Computed values

* HgCd2S2Se [P3m1], In substituting for Cd (next to 3 S and 1 Se), 12.5% In: PBE cell parameter a 4.291 Å, c-axis length 10.53 Å, average distance from the impurity site to the 4 nearest atoms 2.606 Å, per-atom volume change ΔV/V_0 1.343 %
* β-manganese dioxide [P42/mnm, no. 136], Mn-site Sn, 1 in every 8 substituted: PBEsol cell parameter a 4.422 Å, c-axis length 2.890 Å, average distance from the impurity site to the 6 nearest atoms 2.015 Å, per-atom volume change ΔV/V_0 4.597 %
* rhombohedral NbMoCN [R3m, no. 160], N-site O, 25% O substitution: PBE cell parameter a 3.136 Å, c-axis length 15.54 Å, average distance from the impurity site to the 6 nearest atoms 2.368 Å, per-atom volume change ΔV/V_0 1.512 %
* WO3 [Im-3], Ta substituting for W, 1 in 8: PBE cell parameter a 7.698 Å, average distance from the impurity site to the 6 nearest atoms 1.969 Å, per-atom volume change ΔV/V_0 1.203 %
* GaAl2Sb3 [P3m1], Cd substituting for Al (site 1 of 2), 1 in 8: r2SCAN cell parameter a 4.367 Å, c-axis length 10.77 Å, average distance from the impurity site to the 4 nearest atoms 2.774 Å, per-atom volume change ΔV/V_0 1.069 %
* MnHfO3 [R3c], In substituting for Mn, 1 in 8: LDA cell parameter a 5.308 Å, c-axis length 14.19 Å, average distance from the impurity site to the 6 nearest atoms 2.327 Å, per-atom volume change ΔV/V_0 1.805 %
* tetragonal cadmium chromium sulfide [I41/amd, no. 141]: LDA cell parameter a 7.096 Å, c-axis length 10.03 Å
* Ta2WMo2C5 [P3m1], Bi substituting for W, 1 in 4: PBEsol cell parameter a 2.974 Å, c-axis length 14.23 Å, average distance from the impurity site to the 6 nearest atoms 2.415 Å, per-atom volume change ΔV/V_0 2.341 %
* tetragonal TiRuO4 [I41md, no. 109]: PBEsol cell parameter a 6.546 Å, c-axis length 5.795 Å, mass per unit volume 5.696 g cm⁻³, mean NN distance 1.912 Å, shortest interatomic contact 1.904 Å
* trigonal GeSi2 [P3m1, no. 156]: PBEsol cell parameter a 3.902 Å, c-axis length 19.11 Å
* rhombohedral ordered Mg0.5Cd0.5Te [R3m, no. 160], -2% biaxial strain in the (0001) plane ({111} of the parent cubic lattice): PBEsol cell parameter a 4.487 Å, c-axis length 22.76 Å
* monoclinic SnSi2Ge3 [Cm, no. 8], Ge-site Sb (next to 2 Si and 2 Sn), +2.4% biaxial strain in the (001) plane, 1/15 doping: PBE cell parameter a 7.119 Å, cell length b 12.58 Å, c-axis length 4.194 Å, average distance from the impurity site to the 4 nearest atoms 2.731 Å, per-atom volume change ΔV/V_0 0.787 %
* W3Ge2Si4 [I4/mmm]: PBE cell parameter a 3.268 Å, c-axis length 24.03 Å
* trigonal tin nitride [P31c, no. 159], N-site S (site 4 of 4), 1 in every 16 substituted: r2SCAN cell parameter a 9.219 Å, c-axis length 6.657 Å, average distance from the impurity site to the 3 nearest atoms 2.502 Å, per-atom volume change ΔV/V_0 3.301 %
* C16 Zr2Ni [I4/mcm, no. 140], Ni-site Au, 1 in every 8 substituted: PBE cell parameter a 6.565 Å, c-axis length 5.245 Å, average distance from the impurity site to the 10 nearest atoms 2.828 Å, per-atom volume change ΔV/V_0 2.069 %
* orthorhombic Ta5WC6 [Cmmm, no. 65]: PBE cell parameter a 4.456 Å, cell length b 13.39 Å, c-axis length 4.457 Å, mass per unit volume 14.49 g cm⁻³, mean NN distance 2.223 Å, shortest interatomic contact 2.209 Å
* GeSiO4 [Cmmm], F substituting for O (next to 2 Ge and 1 Si), 1 in 16: r2SCAN cell parameter a 6.174 Å, cell length b 6.160 Å, c-axis length 2.802 Å, average distance from the impurity site to the 3 nearest atoms 2.004 Å, per-atom volume change ΔV/V_0 3.857 %
* trigonal CdZn2Te3 [P3m1, no. 156]: r2SCAN cell parameter a 4.419 Å, c-axis length 10.90 Å
* hexagonal Mo3InTe3 [P63/m, no. 176]: PBEsol cell parameter a 9.285 Å, c-axis length 4.562 Å, mass per unit volume 7.658 g cm⁻³, mean NN distance 2.821 Å, shortest interatomic contact 2.638 Å [experiment: a = 9.326, c = 4.59 Å (Tl2Mo6Se6 type, powder, X-ray diffraction)]
* rhombohedral ScInO3 [R-3, no. 148]: PBEsol cell parameter a 5.410 Å, c-axis length 14.35 Å, mass per unit volume 5.691 g cm⁻³, mean NN distance 2.072 Å, average bond length from In to its 6 closest atoms 2.195 Å
* tetragonal PbSnSSe [P4/mmm, no. 123]: LDA cell parameter a 4.153 Å, c-axis length 5.893 Å, mass per unit volume 7.138 g cm⁻³, mean NN distance 2.937 Å, average bond length from Se to its 6 closest atoms 2.940 Å
* rock-salt tantalum carbide, C-site B, 1 in every 16 substituted: PBE cell parameter a 4.486 Å, average distance from the impurity site to the 6 nearest atoms 2.249 Å, per-atom volume change ΔV/V_0 0.520 %
* Al3NPAs [Imm2], Ge substituting for Al (site 1 of 3), 1 in 15: r2SCAN cell parameter a 3.653 Å, cell length b 3.663 Å, c-axis length 15.34 Å, average distance from the impurity site to the 4 nearest atoms 2.350 Å, per-atom volume change ΔV/V_0 0.223 %
* monoclinic OsRuAs4 [P2/m, no. 10]: PBE cell parameter a 5.479 Å, cell length b 3.030 Å, c-axis length 6.246 Å, mass per unit volume 9.466 g cm⁻³, mean NN distance 2.465 Å, interaxial angle β in the conventional cell 90.07 °
* Mg2GeSiO6 [R3], Al substituting for Si, 1 in 4: PBE cell parameter a 4.923 Å, c-axis length 13.81 Å, average distance from the impurity site to the 6 nearest atoms 1.925 Å, per-atom volume change ΔV/V_0 1.172 %
* gallium(II) sulfide, Ga-site Pb in a sheet, 1 in every 18 substituted: PBEsol cell parameter a 3.603 Å, vertical height h between the lowest and highest atoms 4.917 Å, average distance from the impurity site to the 4 nearest atoms 2.691 Å, change in the in-plane area per atom 2.002 %
* monoclinic SnSi2O6 [C2, no. 5]: PBE cell parameter a 9.360 Å, cell length b 4.965 Å, c-axis length 5.766 Å
* cubic magnesium silver antimonide [F-43m, no. 216], Sb-site S, 1 in every 8 substituted: r2SCAN cell parameter a 6.482 Å, average distance from the impurity site to the 4 nearest atoms 2.800 Å, per-atom volume change ΔV/V_0 -1.135 %
* tetragonal Mn2ZnAl [P4/mmm, no. 123]: PBEsol cell parameter a 2.704 Å, c-axis length 6.972 Å, mass per unit volume 6.585 g cm⁻³, mean NN distance 2.586 Å, shortest interatomic contact 2.585 Å
* trigonal In5AlP5As [P3m1, no. 156]: PBEsol cell parameter a 4.132 Å, c-axis length 20.25 Å
* vacancy-ordered double perovskite cesium hexachlorostannate: PBEsol cell parameter a 10.36 Å, mass per unit volume 3.568 g cm⁻³, mean NN distance 2.721 Å, average bond length from Cs to its 12 closest atoms 3.665 Å [experiment: a = 10.37 Å (K2PtCl6 type (J1_1))]
* tetragonal ScSn2 [I41/amd, no. 141], Sc-site Hf, 12.5% Hf substitution: PBE cell parameter a 4.260 Å, c-axis length 31.40 Å, average distance from the impurity site to the 12 nearest atoms 3.260 Å, per-atom volume change ΔV/V_0 -0.274 %